Simulation summary

PBE run on ordered ZnSe₀.₅Te₀.₅ [R3m, No. 160], (112̄0) surface plane, 8.4-Å-thick slab finished: electron affinity = 3.78 eV